Calculated properties

CaMg3O12Si4 [C2, monoclinic] was studied in r2SCAN, where its avg. on-site spring constant k of Ca equals 159 N/m, its avg. on-site spring constant k of Mg equals 170 N/m, its avg. on-site spring constant k of Si equals 744 N/m and its avg. on-site spring constant k of O equals 332 N/m. Within HSE06 + SOC, conduction-band electrons in Bi3FSr5 [I4/mcm, tetragonal] is found to have a Seebeck coefficient S at T = 600 K and doping concentration 1e+18 cm⁻³ of -15 uV/K, a Seebeck coefficient S at T = 600 K and doping concentration 1e+19 cm⁻³ of -117 uV/K and a Seebeck coefficient S at T = 600 K and doping concentration 1e+20 cm⁻³ of -115 uV/K. Within HSE06 + SOC, NbP (niobium phosphide) [I41md, tetragonal] is found to have an intrinsic Seebeck coefficient at room temperature of -19 uV/K, an intrinsic Seebeck coefficient at 600 K of -10 uV/K and an intrinsic Seebeck coefficient at 900 K of -9 uV/K. Within r2SCAN + SOC, holes in UO2(OH)2 [Cmce] is found to have a maximum S²σ/τ at room temperature for abs(S) ≥ 100 μV/K of 7.3 ×10¹⁰ W/(m K² s). Within r2SCAN+U, Sr2TaVO6 [I4/m] is found to have a single-axis rms displacement u_rms (Sr, 298 K) of 0.083 Å, a single-axis rms displacement u_rms (Ta, 298 K) of 0.052 Å, a single-axis rms displacement u_rms (V, 298 K) of 0.055 Å and a single-axis rms displacement u_rms (O, 298 K) of 0.087 Å. Within HSE06 + SOC, conduction-band electrons in Al2HgTe4 [I-4, tetragonal] is found to have a peak relaxation-time-normalized power factor at room temperature of 8.1 ×10¹⁰ W/(m K² s), a peak relaxation-time-normalized power factor at 600 K of 22 ×10¹⁰ W/(m K² s) and a peak relaxation-time-normalized power factor at 900 K of 38 ×10¹⁰ W/(m K² s). Within r2SCAN, F6PdPt [R-3, rhombohedral] (at T = 300 K) is found to have a cutoff frequency for 50% of the phonon heat transport of 53 cm⁻¹ and a cutoff frequency for 90% of the phonon heat transport of 96 cm⁻¹. MgMo2O7 [P21] was studied in r2SCAN, where its powder SHG coefficient equals 0.94 pm/V, its maximum SHG coefficient d for parallel pump and harmonic polarizations equals 1.66 pm/V and its Miller's rule coefficient Δ equals 0.120 pm/V. Within r2SCAN, ClLuO3Se [Pnma, orthorhombic] (at T = 300 K) is found to have a phonon thermal conductivity along the a axis of 1.2 W/m-K, a LTC along the b-axis of 3.9 W/m-K and a κ_lat (c axis) of 2.2 W/m-K. Within HSE06 + SOC, conduction-band electrons in rock-salt scandium phosphide [Fm-3m, cubic] is found to have a peak relaxation-time-normalized power factor at room temperature of 0.90 ×10¹⁰ W/(m K² s), a peak relaxation-time-normalized power factor at 600 K of 3.6 ×10¹⁰ W/(m K² s) and a peak relaxation-time-normalized power factor at 900 K of 7.9 ×10¹⁰ W/(m K² s). Within r2SCAN+rVV10, AgHg2InSe4 [Cm] is found to have a V/N of 28.1 Å3/atom. Within r2SCAN+rVV10, CaSc2Se4 [P2/m, monoclinic] (at T = 300 K) is found to have a median velocity of phonons carrying heat along the best-conducting direction of 1.8 km/s and a κ-weighted median phonon lifetime for transport along the most conductive direction of 10 ps.